Calculated properties

At the DFT-r2SCAN level, Zn<sub>2</sub>PtNi (No. 139) shows a C11 of 244 GPa, a C12 of 137 GPa, a C13 of 166 GPa, a C33 of 215 GPa, a C44 of 91.5 GPa and a C66 of 87.9 GPa.
At the DFT-r2SCAN level, CaRuO<sub>3</sub> (calcium ruthenium trioxide) (No. 63) shows a C11 of 378 GPa, a C12 of 108 GPa, a C13 of 74.0 GPa, a C22 of 231 GPa, a C23 of 129 GPa and a C33 of 377 GPa.
According to r²SCAN+rVV10, C<sub>6</sub>H<sub>9</sub>NO<sub>6</sub> (No. 9) has a C44 of 8.6 GPa, a C55 of 8.8 GPa, a C66 of 17.5 GPa, a C15 of 0.7 GPa, a C25 of 3.3 GPa and a C35 of -0.6 GPa.
At the DFT-r2SCAN level, MnRuAs (P-62m) shows a C11 of 286 GPa, a C12 of 136 GPa, a C13 of 116 GPa, a C33 of 248 GPa and a C44 of 73.0 GPa.
At the DFT-r2SCAN level, Lu<sub>2</sub>GeO<sub>5</sub> (No. 14) shows a C46 of 0.7 GPa.
At the DFT-r2SCAN level, Ca2La3Pt2 (C2/m) shows a C11 of 47.2 GPa, a C12 of 25.6 GPa, a C13 of 18.5 GPa, a C22 of 76.2 GPa, a C23 of 28.8 GPa and a C33 of 63.7 GPa.
According to r²SCAN+U, Zn<sub>2</sub>MnAs<sub>2</sub>O<sub>8</sub> (No. 2) has a C45 of -9.9 GPa, a C46 of 4.3 GPa and a C56 of 1.3 GPa.
According to DFT-r2SCAN, IrCa<sub>2</sub>Si<sub>2</sub> (No. 12) has a C44 of 62.7 GPa, a C55 of 49.6 GPa, a C66 of 57.6 GPa, a C15 of -17.1 GPa, a C25 of 4.9 GPa and a C35 of -1.1 GPa.
At the DFT-r2SCAN level, Zr<sub>5</sub>O<sub>2</sub>N<sub>5</sub> (No. 12) shows a C46 of 1.8 GPa.
According to r²SCAN+rVV10, InSbSe3 (Cmc21) (remark: elastically unstable) has a C44 of -6.2 GPa, a C55 of 28.2 GPa and a C66 of 17.6 GPa.
According to DFT-r2SCAN, TiRh4Zn2Al (P4/mmm) has a C11 of 349 GPa, a C12 of 124 GPa, a C13 of 157 GPa, a C33 of 318 GPa, a C44 of 109 GPa and a C66 of 91.1 GPa.
According to r²SCAN+rVV10, C<sub>12</sub>H<sub>8</sub>N<sub>4</sub>O<sub>14</sub>Pr<sub>2</sub> (No. 15) has a C46 of -5.1 GPa.